## α-AlF3(01-12) with one added AlF3 unit, reaction Al* + 3 F* + 3 Hacac(g) → Al(acac)3(g) + 3 HF(g) at the added Al atom (originally bonded to 5 F), 1.92 nm² cell
ωB97M-V//r²SCAN+rVV10 results
remark: r2SCAN+rVV10 missed its lab check on which materials etch
overall reaction energy, normalized per atom removed: 1.98 eV

## bulk ZrF4 crystal [C2/c], etch reaction ZrF4(s) + 3 CH4(g) → ZrF(CH3)3(g) + 3 HF(g)
r²SCAN+rVV10 results
overall reaction energy, normalized per atom removed: 10.03 eV

## LaF3(0001) surface, reaction La* + 3 F* + 3 H2(g) → La vacancy + LaH3(g) + 3 HF(g) at a top La atom (originally bonded to 9 F), simulation cell with a 1.33 nm² cross-section parallel to the surface
rev-vdW-DF2//r²SCAN+rVV10 results
remark: r2SCAN+rVV10 missed its lab check on which materials etch
overall reaction energy, normalized per atom removed: 12.98 eV

## chlorinated m-HfO2(-111) with 9.2 Cl/nm², reaction Hf* + 4 Cl* + 2 HCOOH(g) → Hf vacancy + HfCl2(HCOO)2(g) + 2 HCl(g) at a top Hf atom (originally bonded to 4 O and 3 Cl), simulation cell with a 1.31 nm² cross-section parallel to the surface
r²SCAN+rVV10 results
remark: this method missed its lab check on which materials etch; includes the strain of a crowded layer; may include a rearrangement of the surface
overall reaction energy, normalized per atom removed: 1.50 eV